Calculated properties

thermal ALD of CuAl2 on Al/Cu-terminated θ-CuAl2(101) from Cu(hfac)(cod), then AlH3(N(CH3)3) (doses: 10 Pa for 2 s then 100 Pa for 10 s, with 5 s purges, cod: 1,5-cyclooctadiene, hfac: hexafluoroacetylacetonate) was studied in a mean-field microkinetic model on optB88-vdW//rev-vdW-DF2 (worse than guessing on published processes) (remark: this model missed its lab check; the precursor already loosens a ligand as it lands; the model has no sink for the precursor's carbon, so any that stays limits growth; some by-products' volatility is assumed; saturation is unsure, as dense layers rebuild the surface; the cycles deposit an excess of the co-reactant's metal, with solid AlF3 favoured; the co-reactant alone keeps depositing its own metal), where its net Al growth per cycle (100 °C) equals 18 atoms/nm² and its net Cu growth per cycle (100 °C) equals 0.00 atoms/nm².

Within a mean-field microkinetic model on optB88-vdW//rev-vdW-DF2 (worse than guessing on published processes), thermal ALD of ZrAl3 on Al-terminated D023-ZrAl3(110) from Zr(N(CH3)2)3Cp, then Al(N(CH3)2)3, then H2 (doses: 10 Pa for 2 s then 100 Pa for 10 s then 100 Pa for 10 s, with 5 s purges) (remark: this model missed its lab check; the model has no sink for the precursor's carbon, so any that stays limits growth; saturation is unsure, as dense layers rebuild the surface; no growth of ZrAl3, with solid AlN favoured; that may be false, as this functional puts deposition too far uphill) is found to have a net Al growth per cycle (200 °C) of 0.00 atoms/nm² and a net Zr growth per cycle (200 °C) of 0.00 atoms/nm².

thermal ALD of NiAl on Al-terminated NiAl(100) from NiCp(NO), then AlH3(N(CH3)3) (doses: 10 Pa for 2 s then 100 Pa for 10 s, with 5 s purges) was studied in a mean-field microkinetic model on r2SCAN+rVV10//rev-vdW-DF2 (worse than guessing on published processes) (remark: this model missed its lab check; growth from the precursor alone may be false; the precursor already loosens a ligand as it lands; the model has no sink for the precursor's carbon, so any that stays limits growth; saturation is unsure, as dense layers rebuild the surface; no growth of NiAl, with solid AlN favoured; that may be false, as this functional puts deposition too far uphill; the co-reactant alone keeps depositing its own metal), where its net Al growth per cycle (200 °C) equals 0.00 atoms/nm² and its net Ni growth per cycle (200 °C) equals 0.00 atoms/nm².

Within a mean-field microkinetic model on r2SCAN+rVV10//rev-vdW-DF2 (worse than guessing on published processes), thermal atomic layer deposition of Ni2Al3 from sequential pulses of Ni(Me-amd)2, Al(CH3)2Cl and H2 on the Al-terminated Ni2Al3(10-11) surface (doses: 10 Pa for 2 s then 100 Pa for 10 s then 100 Pa for 10 s, with 5 s purges, Me-amd: N,N'-dimethylacetamidinate) (remark: this model missed its lab check; growth from the precursor alone may be false; the precursor already loosens a ligand as it lands; the model has no sink for the precursor's carbon, so any that stays limits growth; saturation is unsure, as dense layers rebuild the surface; no growth of Ni2Al3, with solid C favoured; that may be false, as this functional puts deposition too far uphill; deposition starts late, within 200 more cycles) is found to have a net Al growth per cycle (200 °C) of 0.00 atoms/nm² and a net Ni growth per cycle (200 °C) of 0.00 atoms/nm².

Within a mean-field microkinetic model on optB88-vdW//rev-vdW-DF2 (worse than guessing on published processes), thermal ALD of CuAl on Al/Cu-terminated η2-CuAl(001) (axes b < c < a) from Cu(hfac)2, then Al(CH3)2Cl, then H2 (doses: 10 Pa for 2 s then 100 Pa for 10 s then 100 Pa for 10 s, with 5 s purges, hfac: hexafluoroacetylacetonate) (remark: this model missed its lab check; the precursor already loosens a ligand as it lands; the model has no sink for the precursor's carbon, so any that stays limits growth; saturation is unsure, as dense layers rebuild the surface; no growth of CuAl, with solid Al2O3 favoured; that may be false, as this functional puts deposition too far uphill) is found to have a net Al growth per cycle (100 °C) of 0.00 atoms/nm², a net Cu growth per cycle (100 °C) of 0.00 atoms/nm², a net Al growth per cycle (300 °C) of 0.00 atoms/nm² and a net Cu growth per cycle (300 °C) of 0.00 atoms/nm².